Computed values

* Ba2AgAuBi2 (P-6m2), (11-20) surface, 10.0 Å film: GGA-PBE theoretical minimum direct band gap 0.337 eV
* BeSiP2 (R3m): HSE06@PBE theoretical minimum direct band gap 2.231 eV